Computed values

With rSCAN, we obtain for LiAu2 in #164 (+3.6% biaxial strain in the (0001) plane, other dimensions held) a calculated band-gap energy of 0.00 eV.
With RPBE, we obtain for InGa2BN4 in #8 a calculated band-gap energy of 1.42 eV.
Calculations on NaAsF4 in R-3m with HSE06@PBE yield a calculated band-gap energy of 5.37 eV.
Calculations on Lu2AsPO8 in #119 with PBE0@PBE yield a calculated band-gap energy of 7.10 eV.